Simulation summary

Formula	Symmetry	System	Functional	Remark	Result
ZB ZnS(110) at a coverage of 1 H2S per top-layer Zn (2/3 as H2S*, 1/3 as SH* + H*)	-	band of the S-H stretch of weakly hydrogen-bonded SH2 bonded to Zn (the 2nd highest in wavenumber of 4 such; one mode per cell), cell covering 1.2 square nanometres	r²SCAN+rVV10	not checked against measurements	out-of-plane IR intensity per cell 0.6 km/mol
homogeneous gas reaction in which WOF4 and SiH(CH3)3 swap ligands to yield WH(O)F3 and SiF(CH3)3	-	-	transition-state theory with Eckart tunneling on ωB97M-V//ωB97X-D3(BJ)	not checked against measurements	log10 P_rxn (per collision, T = 100 °C, high-pressure limit) -13.1; log10 P_rxn (per collision, T = 200 °C, high-pressure limit) -11.5; log10 P_rxn (per collision, T = 300 °C, high-pressure limit) -10.4; log10 P_rxn (per collision, T = 400 °C, high-pressure limit) -9.7
amorphous indium-gallium oxide (3:1 In:Ga)	-	O atom (neighbours In at 2.06 Å (which has 6 O), In at 2.06 Å (5 O), In at 2.17 Å (6 O)), defect-free, melt-quenched sample 8, broadened by 1 eV, energy scale aligned to the experimental peak of ZnO	r²SCAN with a full core hole	such values missed their lab check; a learned potential made the glass	E_onset (O K-edge, σ = 0.25 Mb) 531.32 eV; normalized first moment of the O K-edge XAS spectrum over 528–548 eV 538.46 eV; O K-edge XANES peak energy (peak 1 of 2) 533.2 eV; O K-edge XAS peak position (peak 2 of 2) 539.3 eV
single Hf atom adsorbed on Ni(100)	-	-	transition-state theory on RPBE	the same calculation in r2SCAN+rVV10 missed its lab check on barriers	hop frequency per pathway in the easiest direction at 25 °C 5.9 s⁻¹; hop frequency per pathway in the easiest direction at 100 °C 1200 s⁻¹; hop frequency per pathway in the easiest direction at 250 °C 500000 s⁻¹; hop frequency per pathway in the easiest direction at 400 °C 1.4e+07 s⁻¹
HfS2 (P-3m1) with P on 5.56% of the S sites (1.7×10²¹ cm⁻³)	-	periodically doped bulk layered solid, neutral dopants, cell held at the pristine r2SCAN+rVV10 size and shape, no spin-orbit interaction	HSE06 on r²SCAN+rVV10 geometries	not checked against measurements; the valence band edge is ill-defined	calculated mean energy of the minority-spin P p level in the gap above the valence band edge 0.69 eV; calculated bottom of the P p in-gap level in the minority-spin channel, referenced to the valence band maximum 0.52 eV; calculated upper band edge of the in-gap P p level (minority spin) above the VB edge 0.75 eV; electron filling of the spin-minority P p-derived gap level 0.0 %; P site projection of the spin-minority P p-derived gap state 34 %
fluorinated α-Al2O3(0001), with 5.1 terminal F and 5.1 bridging F per nm²	-	recoil ejection of F from the surface, kick along the outward normal to the F atom, which has 3 F-Al bonds to the surface and lies 2.33 Å below the highest atom, 1.37 nm² cell at 0 K	PBEsol on r²SCAN geometries	not checked against measurements	ΔE for removal of neutral F to infinity (all atoms frozen) 7.97 eV
Ta4N5	I4/m	Y in an interstitial position (Y_{i})	RPBE on r²SCAN geometries	not checked against measurements	solution energy of Y relative to bulk Y 0.36 eV
Al_In near the a-HfO2/a-In2O3 interface	-	3.0 Å from interface 1 on the amorphous In2O3 side	TASK	one site in one model; a metastable level in HSE06; the glass itself may hold the carrier; involves a charge at which the stack's own anions bond to each other; the same calculation in HSE06 missed its lab check	thermodynamic transition level ε(+2/+1) relative to the valence band maximum of amorphous In2O3 1.14 eV
Si	-	S-Pt pair (S_{Si}–Pt_{Si}), charge -1, spin 1/2, about Cs symmetry, nucleus: Si with 3 Si at 2.34 to 2.52 Å, 1 S at 2.66 Å and 1 Pt at 2.79 Å, 2.79 Å from the atom with the most spin	PBEsol on HSE06 geometries	this charge is never the stable one	net spin within the atom's Voronoi cell 0.010 electrons
clean Mo(110) surface	-	band of the symmetric Mo-C stretch of CH bonded to two C and two Mo (mixed with the Mo-C stretch of CH bonded to two C and Mo; skeletal bend at CH bonded to two C and two Mo; one mode per cell) at the reacting site before the step C5H5* → C5H4* + H* (earlier: Cp is adsorbed alone), cell covering 1.1 square nanometres	rev-vdW-DF2	not checked against measurements	out-of-plane IR intensity per cell 0.1 km/mol
F-doped amorphous In-Zn-O (one F_O, In:Zn = 1:5)	-	in place of an O atom that was bonded to four Zn atoms at 1.96, 1.99, 2.01 and 2.09 Å	DD-PBE0	a learned potential made the glass; not checked against measurements; one site in one model; one of its charges may have a lower form; includes a lasting rearrangement of the glass	(1+/1−) defect level below the bottom of the conduction band -1.04 eV
surface step NH3* + Cl* → NH2* + HCl* on the Al/Cu-terminated (001) surface of η2-CuAl, indexed with b < c < a	-	-	harmonic transition-state theory on r²SCAN+rVV10//rev-vdW-DF2	the same calculation in rev-vdW-DF2 missed its lab check on barriers	log10(k_rev/s⁻¹) at 300 °C, per site at unit coverages 8.4
TaSi2	P6_222	dissolved Zr, Δμi ≤ 0 and vacancy E_f ≥ 0 as the only bounds on the rich limits, no limits from other compounds	optB86b-vdW on r²SCAN geometries	the same calculation in r2SCAN missed its lab check; this route is in doubt	equilibrium Ea for Ta-vacancy-assisted diffusion from the ground-state site, Ta-rich 8.46 eV; equilibrium activation energy Q for diffusion via Ta vacancies in the Si-rich limit, measured from its lowest-energy site 7.10 eV
ZnTe	-	Co substitutional on Zn (Co_{Zn}), spin state with total moment 3 μB for defect charge 0 and 2 μB for defect charge -1	HISS	from an extrapolated curve; such barriers missed their lab check, and real ones can be far lower	Eb,n (classical, CC diagram, q = 0 before capture) 0.90 eV
rutile SnO2	P42/mnm	C on O's site, charge -1, 1 unpaired electron, no free-carrier scattering, 1e20 defects/cm³	HSE06 (partly with r²SCAN force constants) + T-matrix and Boltzmann transport	the same calculation in r2SCAN missed its lab check on dopants that give free carriers; the defect's scattering is probably a little low; leaves out scattering by the defect's spin or reorientation	mean phonon relaxation rate due to defect scattering at 1.5 THz 0.24 ns⁻¹; mean phonon relaxation rate due to defect scattering at 2 THz 0.81 ns⁻¹; mean phonon relaxation rate due to defect scattering at 3 THz 8.7 ns⁻¹; mean phonon relaxation rate due to defect scattering at 4 THz 24 ns⁻¹; mean phonon relaxation rate due to defect scattering at 6 THz 26 ns⁻¹; mean phonon relaxation rate due to defect scattering at 8 THz 58 ns⁻¹
the reaction (MeCp)* → cyclo[C(CH3)CHCCHCH]* + H* on Al-terminated D023-ZrAl3(110)	-	-	RPBE//rev-vdW-DF2	not checked against measurements	ΔEr (each adsorbed species calculated separately) 0.29 eV
h-BN	P6_3/mmc	N-Mg pair (N_{B}–Mg_{B}), at the measured lattice, charge +2, spin 1/2, about C1 symmetry, nucleus: N with 2 B at 1.43 Å and 1 Mg at 1.97 Å, with the most spin	r²SCAN on HSE06 geometries	in a test radical the isotropic part was over 25% off the all-electron value	isotropic hyperfine parameter A_iso of ¹⁴N 52.9 MHz; ¹⁴N dipolar HFCC A_dip (A∥ = A_iso + 2A_dip) 31.3 MHz
GaAs	-	Si-Ga pair (Si_{As}–Ga_{As}), charge q = +1, electron spin 1, symmetry ≈ Cs	PBEsol on HSE06 geometries	the ground state is unsure; a mean over unlike nuclei or directions; not a gapped ground state in this method	total net spin on arsenic atoms 0.87 electrons; total net spin on gallium atoms 1.13 electrons; total net spin on silicon atoms 0.01 electrons
aminated monoclinic HfO2(001), with 3.8 bridging NH2 and 3.8 bridging OH per nm²	-	O atom (in HO2; bonded to O, and to Hf of the surface) of reacted O3 (split into HO2 (with H from the slab, on Hf) and H2NO (with NH2 from the slab, with no bond to the surface)), coverage 0.95 per nm²	HSE06 ΔSCF on r²SCAN+rVV10 geometries	not checked against measurements; the surface is metastable, as it has a lower form; other products may be lower	O 1s binding energy minus that of O bonded to O in gaseous O3 -4.96 eV
c-In2O3	-	N-Ga pair (N_{O}–Ga_{In}), ground-state structure at each charge state q	r2SCAN meta-GGA	its two charges lie on unlike sites or axes; not checked against measurements	(0/1−) defect level above the top of the valence band 1.40 eV; ∂(ε(0/-1) − E_VBM)/∂P 5 meV/GPa; pressure coefficient of the (0/-1) transition level relative to the conduction band, as depth below the CBM 28 meV/GPa
gaseous SiCl2(NMe2)2	-	name: dichlorobis(dimethylamino)silane	binary-encounter-Bethe (BEB) theory on G0W0 levels//ωB97X-D3(BJ)	not checked against measurements	total electron impact ionisation cross-section at 70 eV 26.5 Å²; total electron impact ionisation cross-section at 100 eV 25.6 Å²; total electron impact ionisation cross-section at 200 eV 20.0 Å²; total electron impact ionisation cross-section at 500 eV 11.6 Å²; total electron impact ionisation cross-section at 1000 eV 6.99 Å²
HCOOH(ads) → COOH(ads) + H(ads) on MeCp-covered Ir(111) (1.9 MeCp/nm²)	-	1.61 nm² of surface per periodic cell	optB88-vdW//rev-vdW-DF2	the same calculation in rev-vdW-DF2 missed its lab check on clean surfaces' barriers; any barrier to entering the layer is left out	transition-state level on the energy profile, with the gas-phase reactant as zero -0.26 eV
reaction SiH3N(CH3)2* → SiH2N(CH3)2* + H* on Ru/Si-terminated CsCl-type RuSi(110) precovered with 14.4 Si per nm²	-	0.97 nm² of surface per periodic cell	RPBE//rev-vdW-DF2	the surface itself rearranges	transition-state level on the energy profile, with the gas-phase reactant as zero 1.02 eV
amorphous gallium-zinc oxide (1:5 Ga:Zn)	-	O atom (bonded to 1 Ga and 3 Zn at 1.87 to 2.12 Å), defect-free, melt-quenched sample 4	r2SCAN meta-GGA	such values missed their lab check; a learned potential made the glass	C_Q (e²qQ/h) of ¹⁷O -3.02 MHz; quadrupole asymmetry parameter η 0.21